DFT results

Q: What does RPBE//r²SCAN+rVV10 give for the reaction SnH4(g) → SnH3* + H* (dissociative adsorption) at the two atoms of one dimer (bare Ge and bare Ge) on unpassivated, adsorbate-free Ge(001) surface, 2×1 (2.56 nm² surface cell) (remark: not checked against measurements)?
A: The adsorption energy prior to reaction, negative for binding is -0.03 eV and the product energy referenced to the separated reactants is -1.15 eV.

Q: What does r²SCAN+rVV10 give for the reaction O-Cu(dmap)* + H2O → O-Cu(OH)* + Hdmap (co-reactant's ligand exchange; following O-H* + Cu(dmap)2 → O-Cu(dmap)* + Hdmap; the grafted Cu is bonded to one O and one OH of the surface; dmap = 1-dimethylamino-2-propoxo) on α-cristobalite SiO2(101) with 4.9 single silanols per nm² (1.63 nm² cell) (remark: not checked against measurements; the reference surface relaxed to a lower form)?
A: The adsorption energy prior to reaction, negative for binding is -0.74 eV, the reaction energy from separated reactants to separated products is 1.44 eV, the reaction energy excluding product desorption (separated reactants to adsorbed products) is -0.12 eV and the energy cost of desorbing the gaseous product from the surface is 1.55 eV.

Task: estimate the HSE06-D3(BJ)//r²SCAN+rVV10 result for the reaction H2(g) + CH3* → H* + CH4(g) (exchange with a surface group; the molecule's H atom bonds to the surface group's C atom, and the rest of the molecule stays on the surface) at a surface Ga atom on otherwise clean GaAs(111)A-2×2 (a neighbouring As bears H, 1.66 nm² cell) (remark: not checked against measurements).
Answer: adsorption energy prior to reaction, negative for binding -0.08 eV, reaction energy from separated reactants to separated products -0.34 eV, reaction energy excluding product desorption (separated reactants to adsorbed products) -0.52 eV and energy cost of desorbing the gaseous product from the surface 0.18 eV

Q: What does r²SCAN+rVV10 give for the etch step (*Si)(*SiF)2SiF + F2(g) → (*Si)(*SiF)SiF2 + *SiF2 (F2 breaking the Si-Si chain bond) on (110)-oriented silicon in which every top surface atom carries one F atom (1.25 nm² surface cell) (remark: not checked against measurements)?
A: The pre-reaction adsorption energy (negative = favorable) is -0.15 eV.

Q: What does rev-vdW-DF2//r²SCAN+rVV10 give for the etch step CH3Cl(g) → CH3 (on 1 Sb) + Cl (on 1 Ga) (CH3Cl breaking its C-Cl bond) on clean GaSb(110) surface (1.58 nm² surface cell) (remark: not checked against measurements)?
A: The pre-reaction adsorption energy (negative = favorable) is -0.42 eV and the relative energy of the product (separated reactants = 0) is -1.30 eV.

Q: What does ωB97M-V//r²SCAN+rVV10 give for the reaction O-InMe2* + O3 → O-InMe(OOOMe)* (oxidant's insertion; following O-H* + InMe3 → O-InMe2* + CH4; the grafted In is bonded to one O and one OH of the surface) on hydroxylated bixbyite In2O3(111) with 3.4×10¹⁴ cm⁻² bridging OH groups (1.78 nm² surface cell) (remark: not checked against measurements; the surface has already gained unpaired spins)?
A: The adsorption energy prior to reaction, negative for binding is -0.75 eV.

Task: estimate the rev-vdW-DF2//r²SCAN+rVV10 result for the reaction N-H* + Co(iPr-amd)2 → N-Co(iPr-amd)* + HiPr-amd (first ligand exchange; iPr-amd = N,N'-diisopropylacetamidinato) on β-Si3N4(0001) surface with 6.0 NH2/nm² and 6.0 NH/nm² (1.50 nm² surface cell) (remark: not checked against measurements; a structure isn't fully relaxed).
Answer: adsorption energy prior to reaction, negative for binding -0.83 eV, reaction energy from separated reactants to separated products 0.60 eV, reaction energy ΔE, separated reactants → separated products, at the most favorable site found 0.21 eV and reaction energy excluding product desorption (separated reactants to adsorbed products) -0.23 eV

Q: What does RPBE//r²SCAN+rVV10 give for the etch step H2O2(g) → H2O (near the surface, with no covalent bond to it) + O (on the site's neighbour Ge and a further Ge), with the surface's Ge-Ge parted (the first reaction of H2O2 near the Si-Ge back bond of (*Ge)(*GeH)(*Si)SiH) on H/Si0.5Ge0.5(100)-(2×1) at a coverage of one H on each dimer atom (near the site: one Ge that starts bonded to Si at 2.40, Ge at 2.43, Ge at 2.45 and Ge at 2.45 Å, 1.22 nm² cell) (remark: not checked against measurements; one random arrangement of the alloy)?
A: The pre-reaction adsorption energy (negative = favorable) is 0.09 eV.

Q: What does ωB97M-V//r²SCAN+rVV10 give for the ligand transfer F* + SiFCl3 → Cl* + SiF2Cl2, which hands Cl to a top Al atom (originally bonded to 3 O and 3 F) on fluorinated (0001)-oriented alpha-phase Al2O3, fluorine areal density 15.3×10¹⁴ cm⁻² (1.37 nm² surface cell) (remark: not checked against measurements)?
A: The pre-reaction adsorption energy, negative for a bound state is -0.32 eV and the overall reaction energy for the lowest-energy surface structure found, separated reactants to separated products is 0.53 eV.

Q: What does RPBE//r²SCAN+rVV10 give for the reaction N-H* + SiH3(NiPr2) → N-SiH3* + HNiPr2 (first ligand exchange) on aminated monoclinic HfO2(001), with 3.8 bridging NH2 and 3.8 bridging OH per nm² (1.06 nm² supercell) (remark: not checked against measurements)?
A: The adsorption energy prior to reaction (negative values indicate binding) is 0.41 eV, the reaction energy from separated reactants to separated products is 1.21 eV, the ΔE_rxn (separated reactants → separated products, best site found) is 0.00 eV, the energy change on going from infinitely separated reactants to surface-bound products, before any desorb is 1.48 eV and the ΔE for desorption of the volatile product is -0.26 eV.

Task: estimate the r²SCAN+rVV10 result for the etch step (*C)3Si• + HCl(g) → (*C)3SiCl + H(g) (the dangling bond taking Cl from HCl) on H-terminated 4H-SiC(0001) (one H per surface Si atom) (0.98 nm² surface cell) (remark: not checked against measurements; on the hexagonally stacked one of this polytype's two terraces).
Answer: pre-reaction adsorption energy (negative = favorable) -0.13 eV, reaction energy from separated reactants to separated products -0.27 eV, final-state energy relative to the separated reactants (products still adsorbed) -0.30 eV and energy required to desorb the volatile reaction product 0.02 eV

Task: estimate the r²SCAN+rVV10 result for the ligand transfer Cl* + Hhfac → hfac* + HCl, which hands hfac to a top Cu atom (originally bonded to 3 Cl) on (110) surface of CuCl (1.60 nm² surface cell) (remark: not checked against measurements; the whole slab distorted, so it may not be the real surface).
Answer: pre-reaction adsorption energy, negative for a bound state -0.78 eV and overall reaction energy for the lowest-energy surface structure found, separated reactants to separated products 0.42 eV

Q: What does r²SCAN+rVV10 give for the reaction Si2H6(g) → Si2H5* + H* (dissociative adsorption; Si2H5 goes to the Ge atom and H to the B atom) at the two atoms of one dimer (bare Ge and bare B) on unpassivated, adsorbate-free Ge(001) surface, 2×1 (2.56 nm² surface cell) (remark: not checked against measurements)?
A: The adsorption energy prior to reaction, negative for binding is -0.53 eV and the reaction energy relative to the separated reactants, product at the best site found is -1.88 eV.

Task: estimate the rev-vdW-DF2//r²SCAN+rVV10 result for the reaction NH3(g) → NH2* + H* (dissociative adsorption; NH2 goes to the Sc atom and H to the N atom) at two bonded surface atoms (bare Sc and bare N) on adsorbate-free GaN(10-10) (1.32 nm² surface cell) (remark: not checked against measurements).
Answer: adsorption energy prior to reaction, negative for binding -1.47 eV and product energy referenced to the separated reactants -1.66 eV

Task: estimate the RPBE//r²SCAN+rVV10 result for the reaction N2H4 → NHNH2* + H* (dissociative adsorption) on bare Ni(111) (0.83 nm² cell) (remark: not checked against measurements).
Answer: adsorption energy prior to reaction, negative for binding -0.36 eV and product energy referenced to the separated reactants -0.63 eV